First-principles data

According to r²SCAN, ScMnP (P-62m) has a mean Bader charge on scandium atoms of 1.51 e, a mean Bader charge on manganese atoms of 0.28 e and a mean Bader charge on phosphorus atoms of -1.79 e.

At the r²SCAN level, AgZn2GaSe4 (I-42m, no. 121) shows a mean Bader charge on silver atoms of 0.31 e, a mean Bader charge on zinc atoms of 0.84 e, a mean Bader charge on gallium atoms of 1.10 e and a mean Bader charge on selenium atoms of -0.77 e.